Simulation summary

At the r²SCAN level, the Pd-Cu-Al compound Pd₈Cu₂Al (C2/m) shows a reflectance at 450 nm of 58 %, a reflectance at 550 nm of 62 %, a reflectance at 633 nm of 65 % and a reflectance at 650 nm of 66 %.
At the r²SCAN level, the rhodium zinc germanide Rh₄Zn₃Ge (I4/mmm) shows a reflectance at 450 nm of 51 %, a reflectance at 550 nm of 52 %, a reflectance at 633 nm of 48 % and a reflectance at 650 nm of 48 %.
At the r²SCAN level, the Hf-Cu-Au compound Hf₄CuAu (P4/mmm) shows a reflectance at 450 nm of 51 %, a reflectance at 550 nm of 50 %, a reflectance at 633 nm of 49 % and a reflectance at 650 nm of 50 %.
According to r2SCAN+rVV10, the lanthanum titanium antimonide La₃TiSb₅ (P6₃/mcm) has a reflectance at 450 nm of 48 %, a reflectance at 550 nm of 46 %, a reflectance at 633 nm of 50 % and a reflectance at 650 nm of 50 %.
According to r²SCAN, the La-Zr-Ir compound La₃Zr₇Ir₄ (C2/m) has a reflectance at 450 nm of 46 %, a reflectance at 550 nm of 52 %, a reflectance at 633 nm of 57 % and a reflectance at 650 nm of 58 %.
According to r²SCAN, the hafnium manganese arsenide HfMnAs₂ (P3̄m1) has a reflectance at 450 nm of 41 %, a reflectance at 550 nm of 47 %, a reflectance at 633 nm of 52 % and a reflectance at 650 nm of 53 %.
According to r²SCAN, Sc6Sb2TeSe3 (C2/m) has a reflectance at 450 nm of 34 %, a reflectance at 550 nm of 30 %, a reflectance at 633 nm of 32 % and a reflectance at 650 nm of 33 %.
At the r2SCAN+U level, KPu2F6 (I4/mmm) shows a reflectance at 450 nm of 8 %, a reflectance at 550 nm of 9 %, a reflectance at 633 nm of 7 % and a reflectance at 650 nm of 6 %.
At the r²SCAN level, IrLaAsO (P4/nmm) shows a reflectance at 450 nm of 38 %, a reflectance at 550 nm of 39 %, a reflectance at 633 nm of 31 % and a reflectance at 650 nm of 30 %.
According to r²SCAN, dicobalt carbide (Pnnm) has a reflectance at 450 nm of 48 %, a reflectance at 550 nm of 51 %, a reflectance at 633 nm of 50 % and a reflectance at 650 nm of 51 %.
According to r²SCAN, the calcium palladium gallium silicide Ca₂Pd₃GaSi₄ (P4̄m2) has a reflectance at 450 nm of 42 %, a reflectance at 550 nm of 47 %, a reflectance at 633 nm of 57 % and a reflectance at 650 nm of 59 %.
According to r²SCAN, GaSnO2 (R-3m) has a reflectance at 450 nm of 64 %, a reflectance at 550 nm of 69 %, a reflectance at 633 nm of 69 % and a reflectance at 650 nm of 69 %.
At the r²SCAN level, the Fe-Ni-Pt compound FeNi₄Pt₄ (I4/mmm) shows a reflectance at 450 nm of 66 %, a reflectance at 550 nm of 69 %, a reflectance at 633 nm of 71 % and a reflectance at 650 nm of 71 %.
According to r²SCAN, cubic Laves phase Co₂Hf has a reflectance at 450 nm of 58 %, a reflectance at 550 nm of 60 %, a reflectance at 633 nm of 64 % and a reflectance at 650 nm of 63 %.
At the r²SCAN level, the Sc-Zr-Zn compound Sc₂Zr₃Zn₃ (Immm) shows a reflectance at 450 nm of 54 %, a reflectance at 550 nm of 56 %, a reflectance at 633 nm of 55 % and a reflectance at 650 nm of 54 %.
According to r²SCAN, Y2CO (R-3m) has a reflectance at 450 nm of 27 %, a reflectance at 550 nm of 29 %, a reflectance at 633 nm of 29 % and a reflectance at 650 nm of 29 %.